Simulation summary

compound  space group  case  functional  result
RhTi<sub>2</sub>  I4/mmm  Li replacing Rh, site fraction 1/9  SG4  energy of substitution 2.28 eV
Rh<sub>3</sub>W  P6<sub>3</sub>/mmc  Pd replacing Rh, site fraction 1/18  r²SCAN  a-axis lattice constant 5.473 Å; c 4.347 Å; average of the 12 shortest interatomic distances from the doping site 2.726 Å; per-atom volume change ΔV/V<sub>0</sub> 0.318 %
Ag2AlGaS4  C2/m  -  PET-OMAD-S (machine-learned potential)  mean atomic volume 19.6 Å³ per atom
CoFe<sub>2</sub>Mn  P-6m2  (11-20)-oriented surface, 4.9 Å slab  HISS  net magnetic moment μ 3.00 Bohr magnetons per atom